AlNi6Te2 [No. 8] by GAM -> density of states within about 0.4 eV of the Fermi level 0.750 states/eV per atom